GW (G₀W₀@r2SCAN) predicts that cubic CaPdF6 (space group Fm-3m) has a calculated band gap of 6.4 eV.
HSEsol predicts that tetragonal BeLi2Cl4 (space group I-42m) has a lowest q = 0 optical phonon frequency ν_opt (minus sign if imaginary) of 71.74 cm⁻¹.